First-principles data

Compound, Symmetry, Case, Theory, Remark, Result
CsKCd2P2, P-3m1, "(11-20) surface, 4.4 Å film", PBEsol+D3(BJ), -, conduction band minimum below the vacuum level 1.2 eV
PtAg3, Pm-3m, "Ca_Ag center, 1 in 24", HSE, doubtful: it includes the strain energy of another functional's geometry, substitution energy -1.6 eV